DFT results

Sr4Se3 [R-3m] by r²SCAN+rVV10 -> CIELAB lightness 48, a* coordinate in CIELAB color space -12, CIELAB yellow-blue coordinate b* 13, C* (CIELAB color) 18